Simulation summary

According to r2SCAN+rVV10, trisilylamine adsorbed on hydroxylated monoclinic HfO2(-111), with 2.3 terminal OH, 2.3 bridging OH and 2.3 H2O per nm² (coverage 0.76 per nm², intact) (remark: not checked against measurements) has a ΔE_ads (negative means binding) of -0.74 eV.